Within hybrid DFT (HSE06), WCrMn4 (space group #216) is found to have a DOS near EF (about ±0.4 eV) of 0.894 states/eV per atom.